DFT results

With r²SCAN+U, we obtain for orthorhombic Y4Cu3WO12 [#18] a modulus of elasticity in shear of 62 GPa and an E of 161 GPa.